DFT results

When a pair of neutral Fe and Bi atoms in vacuum (for the lowest-energy unrestricted determinant found) is calculated with scalar-relativistic LDA (remark: unlike r2SCAN's), the net number of unpaired spins (0.4 Å apart) is 1, the net number of unpaired spins (0.7 Å apart) is 1, the net number of unpaired spins (0.9 Å apart) is 1, the net number of unpaired spins (1.2 Å apart) is 1, the net number of unpaired spins (1.4 Å apart) is 1 and the net number of unpaired spins (1.5 Å apart) is 1.
When the reaction O-[C4H12NSi]* + Ru(EtCp)2 → O-Ru(EtCp)* + [C4H12NSi]EtCp (Ru(EtCp)2 = bis(ethylcyclopentadienyl)ruthenium) at a full inhibitor layer of bis(dimethylamino)dimethylsilane (bound by SiMe2(NMe2)2 + H* → SiC4H12N* + C2H7N; 2.1 per nm²), less one molecule per cell, on amorphous SiO₂ with 4.1×10¹⁴ OH/cm² (1.45 nm² slab cell, gas phase at 10 Pa) is calculated with transition-state theory on HSE06-D3(BJ)//r²SCAN+rVV10 (remark: not checked against measurements; a higher saddle may lie on the way; an unconfirmed saddle; one patch of a glass that a learned potential made; the reference layer relaxed to a lower form; the slab has a lower form; with estimated vibrations), the log10 of the net rate per site in s⁻¹, ignoring competing reactions (150 °C) is -43.0, the log10 of the net rate per site in s⁻¹, ignoring competing reactions (250 °C) is -35.5 and the log10 of the net rate per site in s⁻¹, ignoring competing reactions (350 °C) is -30.3.
We ran RPBE//rev-vdW-DF2 on NiF₂ on the Ni/Si-terminated NiSi(010) surface (b < a < c setting) (remark: the same calculation in rev-vdW-DF2 missed its lab check on binding energies; some starts fell apart, so it may be short-lived) and found that its harmonic free energy of adsorption at 10 Pa (200 °C) is -1.05 eV, its harmonic free energy of adsorption at 10 Pa (300 °C) is -0.80 eV and its harmonic free energy of adsorption at 10 Pa (400 °C) is -0.54 eV.
We ran PBE0-D3(BJ)//ωB97X-D3(BJ) on the reaction NbO(OH)(g) + e⁻ → NbO⁻(g) + OH(g) (remark: not checked against measurements) and found that its thermochemical threshold energy at 0 K is 3.57 eV.
When Gd-substituted polar orthorhombic HfO₂ with Gd on 6.25% of cation sites and 1.56% of the O sites vacant to compensate it (σ = 0, Hf₃₀Gd₂O₆₃ SQS (one configuration), lowest path found for P reversal of 32 f.u., no constraint on the path) is calculated with HSE06 on r²SCAN+rVV10 geometries (remark: not checked against measurements), the switching barrier is 60.3 meV per formula unit.
When PtPb (space group P63/mmc) is calculated with RPBE, the lattice constant a is 4.435 Å and the lattice constant c is 5.595 Å. Experimentally, it has a = 4.258, c = 5.467 Å (anti-NiAs type, 298 K).
We ran r²SCAN molecular dynamics on one impact of a neutral 15 eV He atom on clean W(100) (incident along the normal, on a line that passes 1.65 Å from W at the top and 1.80 Å from W at the top, slab at 0 K) (remark: one trajectory, not a mean) and found that its greatest depth of the He (below the host's highest atom, negative above it) is 0.47 Å, its closest approach of the projectile to any W atom is 1.17 Å and its greatest recoil energy of any of the slab's W atoms is 0.99 eV.
When a C atom (in C5H8O2; bonded to 2 C and O) of reacted acetylacetone (enol) (inserted into a surface Si-Si bond) on Si(100)(2×1) with 0.5 ML OH and 0.5 ML H paired on each dimer, with OH confined to one side of the row (at a coverage of 0.85/nm²) is calculated with PBEsol ΔSCF on r²SCAN+rVV10 geometries (remark: other products may be lower), the core-level C 1s binding energy (from the vacuum level of the adsorbate-free surface, calibrated to one measured line) is 290.66 eV.
We ran RPBE//rev-vdW-DF2 on CH₃C(C)CH(ads) → CH₃CC(ads) + CH(ads) on Ru(101̄1) and found that its activation barrier from the adsorbed reactant is 0.66 eV.
We ran HSE06 on r²SCAN geometries on an ordered substitutional alloy with In occupying 1/6 of the Ga sites in gallium nitride (GaN) (space group P6₃mc, No. 186) (wurtzite, charge-neutral Ga₅InN₆ supercell, space group P31m, uniaxial tension along [0001], other stress components relaxed) (remark: on a coarse k-mesh that may miss the band edges) and found that its band gap (from the highest filled to the lowest empty level, so zero if the guest adds carriers, at r2SCAN's highest stress) is 1.38 eV.
We ran DD-PBE0 on one added water molecule (whole or as two hydroxyls) in amorphous In-Zn oxide (In:Zn = 1:2) (at a site beside a void where it rests at charge 0 as two hydroxyls, with O bonded to Zn at 1.96 Å, Zn at 1.99 Å, In at 2.21 Å, and O bonded to Zn at 1.95 Å, Zn at 2.11 Å, Fermi level at the conduction band minimum, against water vapour) (remark: a learned potential made the glass; not checked against measurements, and a related check on crystals missed; without dispersion; one site in one model) and found that its formation energy (charge 0) is -0.68 eV.
When the Mn-doped Σ13 (431)[1̄11] symmetric tilt GB in fcc Cu (1.02 at/nm² of solute) is calculated with RPBE (remark: the same calculation in r2SCAN missed its lab check), the segregation energy from its most stable site in bulk Cu (negative if bound) (most stable site) is -0.27 eV.